Computed values

crystal, symmetry, case, theory, mean atomic volume [Å³ per atom]
tetragonal CuMnAs, #129, +3% biaxial strain in the (001) plane, DFT (PBE), 15.1
rhombohedral InGa3O6, #155, -, GFN1-xTB (tight binding), 11.0